Calculated properties

Crystal & Space group & Case & Theory & Remark & Result & expt. \\
\hline
FeMnPtPd$_{2}$Ni$_{3}$ & Pm & - & MACE-MPA-0 (machine-learned potential) & - & formation energy -0.02 eV atom⁻¹ & - \\
CaCuO2 & P4/mmm & - & HSE06 hybrid DFT & - & theoretical E$_{g}$ 0.00 eV & band gap 1.5 eV \\
Nb3V8Al & P3m1 & neutral Al-on-Nb antisite (next to 1 Al, 3 Nb and 12 V), 36-atom cell, from the pure elements & r2SCAN meta-GGA & - & formation energy 0.36 eV & - \\
Ti$_{3}$TaCoAl$_{5}$ (110) surface & P4mm & 5.9 Å film & r2SCAN meta-GGA & doubtful: the cells may be in different spin or electronic states, so their differences needn't come from the stated change & surface energy σ 2.02 J m⁻² & - \\
SrAu$_{2}$Al$_{2}$ & - & (100) thin film, about 9 Å thick (on the ordered crystal's own axes), with Ga for the outermost Al & HISS+SOC & - & theoretical E$_{g}$ 0.00 eV & - \\
In4Al2P5As & Cm & N substituting for P (site 3 of 5), 1 in 15 & r2SCAN meta-GGA & - & a-axis lattice constant 17.66 Å; unit cell dimension b 4.057 Å; unit cell dimension c 8.100 Å; ⟨d⟩ from the doped site to its 4 NNs 2.160 Å; per-atom volume change ΔV/V$_{0}$ -3.050 % & - \\
Nb$_{5}$MoC$_{6}$ & P-62m & - & SevenNet-l3i5 (machine-learned potential) & - & volume per atom 11.7 Å³ per atom & - \\
CaMg$_{4}$Ag$_{2}$ (001) surface & P4$_{2}$/mnm & 6.8 Å film & PET-OMAD-S (machine-learned potential) & - & surface energy σ 0.81 J m⁻² & - \\
YAlCO & P6$_{3}$mc & - & r2SCAN meta-GGA & - & electron band mass 0.49 m_0 & - \\
ZrNiGe & P4/nmm & - & BLYP & - & theoretical E$_{g}$ 0.00 eV & - \\
TiSiNbGe3 & C2 & (100) surface, 4.3 Å film & mBEEF & - & workfunction 4.59 eV & - \\
Mg$_{2}$SeI$_{2}$ & - & 2D sheet & r2SCAN meta-GGA & - & theoretical largest gap near E$_{F}$ 3.230 eV; theoretical E$_{LUMO}$ − E$_{HOMO}$ 3.230 eV & - \\